First-principles data

Al3Mo2Sr3 (Pmm2, No. 25) | r²SCAN | crystallographic density Dx: 3.68 g/cm^3 | signed distance to the hull of all other phases (positive above): 73 meV per atom | cohesive energy per atom: 3.59 eV atom⁻¹ | D(EF): 0.64 per eV per atom